Calculated properties

## CoRh$_{5}$ (No. 123), pressure: 1.5 GPa
PET-OMat-S (machine-learned potential) results
V/N: 13 Å³/atom

## B2 RuAl (Pm-3m), -4.5% uniaxial strain along [111]
GGA-PBEsol results
bulk resistivity × MFP, basal plane: 5.527 10⁻¹⁶ Ω m²
ρ$_{0λ}$ along c: 5.487 10⁻¹⁶ Ω m²
total energy per atom referenced to zero strain: 33.79 meV/atom
uniaxial stress (tension positive): -19.34 GPa

## AlAuV$_{4}$C$_{2}$ (No. 187)
GGA-PBEsol results
room-temperature resistivity: 20 micro-ohm cm

## Y2GaN3 (Immm)
GGA-PBEsol results
mean clamped-ion dielectric constant: 9.919
n$_{∞}$ (orientational average): 3.149

## B$_{2}$NP (No. 156), (11-20)-plane biaxial strain: -1.5%
WC results
remark: doubtful: the gap is so narrow that the bands may be crossed or inverted
calculated band gap E$_{g}$: 0.0 eV

## SnIrCa (No. 129), pressure: 4.5 GPa
AM05 results
V/N: 21 Å³/atom

## In2AlGaSe4 (Cm)
TASK results
calculated band gap E$_{g}$: 1.8 eV

## ordered Hf$_{0.5}$Zr$_{0.5}$B (No. 38)
r²SCAN results
room-temperature resistivity: 23 micro-ohm cm